Simulation summary

olivine-type Mg2Se4Sn, gap: HSE06, wavelength: 532, thickness: 500 by r2SCAN with independent particles and HSE06's gap => spread in the absorption edge across light polarizations 0.19 eV, linear absorption coefficient at a wavelength of 532 nm 0.00 per μm, theoretical maximum solar cell efficiency for a film 500 nm thick 13.7 %, ε∞ (IPA) 6.26
Ca2O4Sn [Pbam] by HSE06 => calculated smallest direct gap 4.57 eV, calculated band gap including spin-orbit coupling 4.50 eV [experimental value: band gap = 5.05 eV]